Calculated properties

HSE06 gives MoSTe (space group P3m1) a theoretical electronic gap between occupied and empty levels of 0.096 eV.

PBEsol predicts that the point defect Pb_In (site 1 of 5) in BiIn5Sb4 (space group Cm) (1 out of 15) has a theoretical electronic gap between occupied and empty levels of 0.000 eV.

PBE+D3(BJ) predicts that chalcopyrite CuGaSe2 (space group I-42d) has a theoretical electronic gap between occupied and empty levels of 0.158 eV.

rev-vdW-DF2 gives the point defect V_Sn (q = 0) (next to 6 Se) in SSe2Sn3 (space group P-3m1) (24-atom supercell) a theoretical electronic gap between occupied and empty levels of 0.000 eV.

HSE06@PBE predicts that the point defect V_Se (q = 0) in GeSb2SeTe3 (space group R3m) ((0001) biaxial strain ε = -1.5% (indexed on the ordered crystal's axes), 28 atoms per cell) has a theoretical electronic gap between occupied and empty levels of 0.104 eV.

PBE+D3(BJ) predicts that the point defect Ga_Hg (next to 1 S and 3 Te) in ordered HgS0.5Te0.5 (space group P3m1) (1 out of 18) has a theoretical electronic gap between occupied and empty levels of 0.000 eV.

PBEsol predicts that ordered Ga0.6Al0.4As0.4Sb0.6 (space group Cm) has a theoretical electronic gap between occupied and empty levels of 0.000 eV.

revTPSS predicts that the point defect P_Si (next to 4 Si) in ordered Sn0.125Si0.875 (space group P-43m) (1 out of 28) has a theoretical electronic gap between occupied and empty levels of 0.000 eV.

optB86b-vdW predicts that the point defect H_i (q = 0) in Ge7Si5Sn2 (space group Imm2) (28-atom supercell) has a theoretical electronic gap between occupied and empty levels of 0.000 eV.

rSCAN gives the point defect In_Si (site 4 of 5) in ordered Si0.5Ge0.5 (space group Cm) (1 out of 15) a theoretical electronic gap between occupied and empty levels of 0.000 eV.

SCAN predicts that 4H-germanium (space group P63/mmc) has a theoretical electronic gap between occupied and empty levels of 0.037 eV.

PBE gives the point defect As_Si (site 2 of 2) in Ge5Si (space group R3) (1 out of 4) a theoretical electronic gap between occupied and empty levels of 0.000 eV.

PBE+D3(BJ) gives BiSb3Se3Te3 (space group Cm) a theoretical electronic gap between occupied and empty levels of 0.089 eV.

PBEsol gives the point defect In_Ge (site 2 of 2) in Ge5HfN8 (space group I-4) (1 out of 10) a theoretical electronic gap between occupied and empty levels of 0.000 eV.

PBE0@PBE gives the point defect O_F (3-fold site) in PbCl2-type strontium difluoride (1 out of 16) a theoretical electronic gap between occupied and empty levels of 4.478 eV, a net magnetic moment of the simulation cell (spin only) of 1 μB and a largest on-site spin moment of 0.505 μB.

PBE gives AlFe2Mn (space group Immm) (+0.75% in-plane biaxial strain, (100)-oriented (pseudocubic {110})) a theoretical electronic gap between occupied and empty levels of 0.000 eV.

revTPSS predicts that Cu3Au-type Pd3Sn has a theoretical electronic gap between occupied and empty levels of 0.000 eV.

PBEsol gives the point defect Al_Ge in As4Ge3 (space group I-43d) (1 out of 12) a theoretical electronic gap between occupied and empty levels of 0.000 eV.

PBEsol gives RuNiGe2 (space group Pmn21) a theoretical electronic gap between occupied and empty levels of 0.000 eV.

PBE gives the point defect Ga_Cd (site 4 of 4) in ordered Cd0.8Hg0.2Te (space group Cm) (1 out of 12) a theoretical electronic gap between occupied and empty levels of 0.000 eV.

r2SCAN predicts that the point defect Si_P in hexagonal trilithium phosphide (space group P63/mmc) (1 out of 6) has a theoretical electronic gap between occupied and empty levels of 0.000 eV.

PBEsol predicts that the point defect V_Si (q = 0) (next to 4 Ge) in Ge7Si5 (space group P1) (36-atom supercell) has a theoretical electronic gap between occupied and empty levels of 0.000 eV.

r2SCAN gives the point defect V_W (q = 0) (next to 6 S) in ordered W0.5Mo0.5SeS (space group P3m1) (36-atom supercell) a theoretical electronic gap between occupied and empty levels of 0.052 eV.

LDA predicts that the point defect Sb_Se in ordered InSe0.5S0.5 (space group P-6m2) (dopant: Sb, 25%) has a theoretical electronic gap between occupied and empty levels of 0.000 eV.

r2SCAN+rVV10 gives the point defect V_Te (q = 0) (site 3 of 3) in ordered W0.5Mo0.5S0.5Te1.5 (space group P3m1) (24-atom supercell) a theoretical electronic gap between occupied and empty levels of 0.000 eV.

HSE03 gives the point defect In_Ge (site 2 of 2) in a sheet of AsGeSe (1 out of 8) (remark: doubtful) a theoretical electronic gap between occupied and empty levels of 0.264 eV and a net magnetic moment of the simulation cell (spin only) of 1 μB.

PBEsol predicts that S substituting for P (site 2 of 3) in Nb4AsP3 (space group Cc) (1 in 12) has a theoretical electronic gap between occupied and empty levels of 0.000 eV.

PBEsol gives the point defect In_Ga (q = 0) (next to 1 As and 3 P) in ordered In0.5Ga0.5P0.5As0.5 (space group P3m1) (32-atom supercell) a theoretical electronic gap between occupied and empty levels of 0.000 eV.

PBEsol predicts that Al2B3N4P (space group Cm) has a theoretical electronic gap between occupied and empty levels of 0.179 eV.

HSE06 gives the point defect V_Sn (q = 0) (site 1 of 2) in LiO6SbSn2 (space group R3) (30-atom supercell) (remark: doubtful: the step to a band edge, which was taken from another method's bands, may not hold here) a theoretical electronic gap between occupied and empty levels of 0.000 eV.

PBE+D3(BJ) gives a vanadium atom occupying a molybdenum lattice site in ordered W0.5Mo0.5S0.5Se1.5 (space group P3m1) (1 out of 4) a theoretical electronic gap between occupied and empty levels of 0.000 eV.

PBEsol predicts that Si substituting for In (site 1 of 2) in InGaAlSb3 (space group P1) (1 in 4) has a theoretical electronic gap between occupied and empty levels of 0.000 eV.